First-principles data

We ran HSE06 hybrid DFT on Mg on Zn's site next to interstitial O in InGaZnO4 [P2/m] (with its cations ordered, in its lowest form at each charge) (remark: not checked against measurements) and found that its formation energy relative to the unstrained crystal at -1.5% hydrostatic volume strain, charge -2, Fermi energy at the valence band edge is 79 meV, its formation energy relative to the unstrained crystal at +1.5% hydrostatic volume strain, charge -2, Fermi energy at the valence band edge is -91 meV, its formation enthalpy change of the defect in charge state -2 with -2% equibiaxial strain in the (001) plane, Fermi energy at the valence-band edge is 513 meV, its formation enthalpy change of the defect in charge state -2 with +2% equibiaxial strain in the (001) plane, Fermi energy at the valence-band edge is -592 meV, its strain-induced shift in formation energy for charge state q = -2 with EF at the valence band maximum, uniaxial stress along [100], ε = -1% is 61 meV and its strain-induced shift in formation energy for charge state q = -2 with EF at the valence band maximum, uniaxial stress along [100], ε = +1% is -64 meV. When Pd_Si in silicon (in its lowest form at each charge) is calculated with HSE06 hybrid DFT, the formation energy relative to the unstrained crystal at -1.5% hydrostatic volume strain, charge +2, Fermi energy at the valence band edge is -2 meV and the formation energy relative to the unstrained crystal at +1.5% hydrostatic volume strain, charge +2, Fermi energy at the valence band edge is 1 meV.